First-principles data

r2SCAN+rVV10 gives tetrakis(dimethylamido)hafnium adsorbed on NH/TiN(111) (1 ML, adsorbed at the next-layer N sites) (lateral cell area: 0.93 nm²) (remark: not checked against measurements) a molecular adsorption energy (negative if bound) of -0.94 eV.